Computed values

According to r²SCAN molecular dynamics, one impact of a neutral 14.3 eV Xe atom on bare Pt(111) (incident at 45° from the normal, on a line that passes 1.69 Å from Pt at the top and 0.41 Å from Pt at the top, slab at 0 K, depths below the host's highest atom, negative above it) (remark: one trajectory, not a mean) has an E_kin of the slab at 284.4 fs of 2.29 eV.
At the PBE0-D3(BJ)//ωB97X-D3(BJ) level, the dissociative (e, 2e) ionisation of an isolated Ag(allyl) molecule into allyl⁺ and atomic silver (remark: not checked against measurements) shows a reaction threshold energy from thermochemistry at 0 K of 9.33 eV.
According to ωB97M-V//ωB97X-D3(BJ), gaseous SBr (name: sulfur monobromide) has an adiabatic ionisation potential (AIP) of 9.38 eV.
At the PBE0-D3(BJ)/SMD//B3LYP-D4 with no outer waters level, the aqueous conversion of [Fe(C3H7NO2)(OH)(H2O)4]²⁺ (octahedral, sextet, ligand bound by 1 carboxyl O, protonated at amine N) to [Fe(C3H7NO2)(OH)(H2O)3]²⁺ (octahedral, sextet, ligand bound by 2 carboxyl O, protonated at amine N) (balanced by liquid water; ligand, in any protonation state: L-alaninate) (remark: not checked against measurements) shows a Gibbs energy change under standard-state conditions at 25 °C of 9.1 kJ/mol.